DFT results

Mo4InSe8 in F-43m / PBEsol / max. atomic spin moment m_s 0.178 μB
elpasolite Rb2NaNiF6 / r2SCAN / max. atomic spin moment m_s 1.010 μB